Within PBEsol, tetragonal Ni2PdCo2 in I4/mmm is found to have a volume per atom of 11.3 Å^3/atom.
Within PBEsol, GaAlPAs in P3m1 is found to have a formation energy from the elements of -0.42 eV atom⁻¹.